PBE predicts that Y2Fe3GeSi (space group Pmma) has a mean atomic volume of 17.5 Å3/atom.
PET-OMAD-S (machine-learned potential) predicts that ZrGeSiN₄ (space group No. 24) has a mean atomic volume of 11.1 Å3/atom.